Computed values

When Sc3Pd3In2Sn [Amm2, orthorhombic] is calculated with r²SCAN, the interband ε2 (3 eV) is 13 and the interband ε2 (5 eV) is 8.2.
When CaLaIrGe2 [C2/m] is calculated with r²SCAN, the interband ε2 (0.5 eV) is 47, the interband ε2 (0.75 eV) is 31, the interband ε2 (1 eV) is 22, the interband ε2 (1.25 eV) is 19, the interband ε2 (1.5 eV) is 17 and the interband ε2 (2 eV) is 12.
When Ba2Pd4In3Ga [P-4m2, tetragonal] is calculated with r²SCAN, the interband ε2 (0.5 eV) is 78, the interband ε2 (0.75 eV) is 48, the interband ε2 (1 eV) is 39, the interband ε2 (1.25 eV) is 28, the interband ε2 (1.5 eV) is 21 and the interband ε2 (2 eV) is 11.
When VAl12 [Im-3] is calculated with r²SCAN, the interband ε2 (3 eV) is 22 and the interband ε2 (5 eV) is 4.7.